According to r2SCAN, Na2LiTl2 [I4/mmm] has a magnetization M of 0.00 Bohr magnetons per atom.
At the r2SCAN level, Cs3P11 [R32] shows a formation energy per atom of -0.38 eV per atom.
According to r²SCAN+U, CaV3O7 [Pnma] has a formation energy per atom of -2.72 eV per atom.
According to r2SCAN, Cs4CaMg3F12 [R-3m] has a ρ of 4.32 g cm⁻³, a formation energy ΔEcp relative to the most competing phases of -11 meV per atom and an atomisation energy per atom of 4.60 eV per atom.
According to r2SCAN, Zr2Nb3Al [P63/mmc] has a cell volume per atom of 19.6 Å³ per atom.
At the r2SCAN level, Zr4Ru3Os [I4/mmm] shows a magnetization M of 0.00 Bohr magnetons per atom.
According to r2SCAN, LiHo(CO3)2 [R-3] has a ρ of 4.60 g cm⁻³ and a formation energy ΔEcp relative to the most competing phases of 17 meV per atom.
At the r2SCAN level, Cu2P2SeS [Cc] shows a formation energy per atom of -0.23 eV per atom.